hybrid DFT (HSE06) run on RaSb₂O₆ (space group P3̄1m), +3% biaxial strain in the (0001) plane finished: mean atomic volume = 16.9 Å³ per atom